Simulation summary

HSE06 hybrid DFT gives MgCu2F6 (P-31m) a largest local magnetic moment (spin contribution) of 0.856 μB. SevenNet-l3i5 (machine-learned potential) gives SrMgPt4Sn2 (R-3m) a minimum optical phonon frequency ω_min at the Γ point (imaginary modes negative) of 38.79 cm⁻¹. GGA-PBEsol gives Ba2MgSb2 (P-3m1) a volume per atom of 37.7 Å³ per atom. GGA-PBEsol gives Cu3InO6 (Cmmm) a volume per atom of 10.4 Å³ per atom.